Simulation summary

Calculations on tetragonal Sn3Pt4CaSr2 (space group P-4m2) with DFT-r2SCAN yield a real part of the dielectric constant at a wavelength of 633 nm of -2.0 and an imaginary part of the dielectric function at 633 nm of 9.6.
With DFT-r2SCAN, we obtain for tetragonal Ru5ZrSc4 (space group P4/mmm) a real part of the dielectric constant at a wavelength of 633 nm of 4.8 and an imaginary part of the dielectric function at 633 nm of 13.